Task: estimate the r2SCAN+U+rVV10 result for BaFeI4 in I4122.
Answer: principal EFG component Vzz at the Ba site 0.81 ×10²¹ V/m², (Vxx − Vyy)/Vzz at the Ba site 0.93, magnitude of the Ba quadrupole coupling constant 4.62 MHz, highest ν_NQR(Ba) 2.62 MHz, principal EFG component Vzz at the Fe site 19.8 ×10²¹ V/m² and (Vxx − Vyy)/Vzz at the Fe site 0.16

Task: estimate the DFT (r2SCAN) result for PtAgAuZn in P4mm.
Answer: principal EFG component Vzz at the Ag site -2.19 ×10²¹ V/m², (Vxx − Vyy)/Vzz at the Ag site 0.00, principal EFG component Vzz at the Zn site -1.18 ×10²¹ V/m², (Vxx − Vyy)/Vzz at the Zn site 0.00, magnitude of the Zn quadrupole coupling constant 3.49 MHz and highest ν_NQR(Zn) 1.05 MHz

Task: estimate the DFT (r2SCAN) result for Ag₅Au₄Al in P-1.
Answer: principal EFG component Vzz at the Al site 1.05 ×10²¹ V/m², (Vxx − Vyy)/Vzz at the Al site 0.54, magnitude of the Al quadrupole coupling constant 3.73 MHz and highest ν_NQR(Al) 1.06 MHz

Q: What does DFT (r2SCAN) give for La₆N₃SeS₂ in C2/m?
A: The principal EFG component Vzz at the Se site is 1.59 ×10²¹ V/m², the (Vxx − Vyy)/Vzz at the Se site is 0.05, the principal EFG component Vzz at the S site is 0.95 ×10²¹ V/m², the (Vxx − Vyy)/Vzz at the S site is 0.03, the magnitude of the S quadrupole coupling constant is 1.59 MHz and the highest ν_NQR(S) is 0.796 MHz.

Q: What does DFT (r2SCAN) give for ZrPtAl in P-62c?
A: The principal EFG component Vzz at the Zr site is 5.53 ×10²¹ V/m², the (Vxx − Vyy)/Vzz at the Zr site is 0.61, the magnitude of the Zr quadrupole coupling constant is 23.5 MHz, the highest ν_NQR(Zr) is 6.64 MHz, the principal EFG component Vzz at the Al site is 0.84 ×10²¹ V/m² and the (Vxx − Vyy)/Vzz at the Al site is 0.57.

Task: estimate the DFT (r2SCAN) result for Na₃Cd₂IrO₆ in C2/m.
Answer: principal EFG component Vzz at the Cd site 6.76 ×10²¹ V/m² and (Vxx − Vyy)/Vzz at the Cd site 0.36

Q: What does DFT (r2SCAN) give for Zr3Rh2In3 in P-62m?
A: The principal EFG component Vzz at the Zr site is 7.80 ×10²¹ V/m², the (Vxx − Vyy)/Vzz at the Zr site is 0.14, the magnitude of the Zr quadrupole coupling constant is 33.2 MHz, the highest ν_NQR(Zr) is 9.92 MHz, the principal EFG component Vzz at the Rh site is 11.4 ×10²¹ V/m² and the (Vxx − Vyy)/Vzz at the Rh site is 0.00.

Task: estimate the r2SCAN+rVV10 result for TaV3Se8 in R-3m.
Answer: principal EFG component Vzz at the Ta site -16.4 ×10²¹ V/m², (Vxx − Vyy)/Vzz at the Ta site 0.00, magnitude of the Ta quadrupole coupling constant 1254 MHz, highest ν_NQR(Ta) 269 MHz, principal EFG component Vzz at the V site 2.63 ×10²¹ V/m² and (Vxx − Vyy)/Vzz at the V site 0.42

Q: What does r2SCAN+rVV10 give for Fr₂AmCl₆ in I4/mmm?
A: The principal EFG component Vzz at the Fr site is 1.39 ×10²¹ V/m² and the (Vxx − Vyy)/Vzz at the Fr site is 0.02.

Q: What does DFT (r2SCAN) give for GaAlAsP in R3m?
A: The principal EFG component Vzz at the P site is -2.78 ×10²¹ V/m² and the (Vxx − Vyy)/Vzz at the P site is 0.00.

Task: estimate the DFT (r2SCAN) result for La6CoIr2Pt in R3.
Answer: principal EFG component Vzz at the Co site -1.46 ×10²¹ V/m², (Vxx − Vyy)/Vzz at the Co site 0.00, magnitude of the Co quadrupole coupling constant 14.8 MHz and highest ν_NQR(Co) 3.17 MHz

Task: estimate the DFT (r2SCAN) result for Hf6CrTe2 in P-62m.
Answer: principal EFG component Vzz at the Cr site 2.79 ×10²¹ V/m², (Vxx − Vyy)/Vzz at the Cr site 0.04, magnitude of the Cr quadrupole coupling constant 10.1 MHz, highest ν_NQR(Cr) 5.06 MHz, principal EFG component Vzz at the Te site -8.09 ×10²¹ V/m² and (Vxx − Vyy)/Vzz at the Te site 0.05